- GeGa2Sb2Te7 [P3m1], neutral Te-on-Sb antisite (site 2 of 2), 36-atom cell: rVV10 electronic DOS in a window of about ±0.4 eV centered on the Fermi energy 0.438 states/eV per atom
- RhGe (rhodium germanide) [P6_3mc], (11-20) facet, slab thickness = 7.4 Å: LDA electronic DOS in a window of about ±0.4 eV centered on the Fermi energy 0.499 states/eV per atom